Simulation summary

Task: estimate the GW (G₀W₀@r²SCAN) result for CaNa2SiSTe3 in Cm (on the lattice of CaAg2SiSTe3).
Answer: calculated band gap Eg 3.13 eV

In experiments on Ga0.75Al0.25N (alloy), the optical gap is 4.2 eV (film, nanostructure, 10 K, approximate absorption edge, waveguide layer in GaN quantum dot heterostructure, photoluminescence excitation).
Q: What does DD-RSH-CAM give for ordered Ga0.75Al0.25N in I-42m ((001)-plane biaxial strain: +1.2%)?
A: The calculated band gap Eg is 3.95 eV.

Task: estimate the PBEsol result for Br6 Pd1 Pt1 in R-3 (remark: doubtful: a missing or small moment may come from starting with too little spin, or none; without LO-TO splitting).
Answer: ω_max(Γ) 208 cm-1

Q: What does r2SCAN give for Ca3 Sn1 in Pm-3m (remark: doubtful)?
A: The mean magnitude of the group velocity on the Fermi surface is 1.740 10⁵ m/s.

Q: What does HISS give for ordered In0.25Al0.75As0.5Sb0.5 in R3m?
A: The atomic volume is 27.0 Å³ per atom.

Task: estimate the r2SCAN result for B1 Ga2 In1 Sb4 in Pm.
Answer: length of lattice vector a 7.407 Å, b-axis lattice constant 4.238 Å, c-axis lattice parameter 7.466 Å, crystallographic density Dx 5.677 g/cc, average nearest-neighbor distance ⟨dNN⟩ 2.506 Å and ∠(a, c) of the conventional cell 110.2 deg

Task: estimate the MS0 result for TaNi6Sn in P4/mmm (remark: doubtful: it includes the strain energy of another functional's geometry).
Answer: formation energy -0.25 eV/atom

Q: What does N12 give for Cl4 K1 Rb2 Tl1 in P2/m?
A: The formation energy is -1.66 eV/atom.